{"compound": "VB3", "space_group": "R-3m", "method": "TASK", "DOS near EF (about ±0.2 eV) [states/eV per atom]": 0.138}
{"compound": "CsBH4", "space_group": "F-43m", "system": "(001) surface, 14.4 Å film", "method": "r2SCAN+rVV10", "surface formation energy [J m-2]": 0.1}
{"compound": "rock-salt SeSn", "space_group": "Fm-3m", "system": "substitutional Co impurity at the Sn site, 6.25% Co-doped", "method": "DFT (PBEsol)", "remark": "doubtful: the moment doesn't fit the electron count, so bands are partly filled on this k-mesh", "total magnetization of the cell [μB]": 2.737, "maximum local spin moment [μB]": 1.932}
{"compound": "monoclinic lanthanum silver oxide La2Ag2O5", "space_group": "C2/m", "method": "DFT (PBEsol)", "remark": "without LO-TO splitting", "highest Γ-point phonon frequency [cm⁻¹]": 566}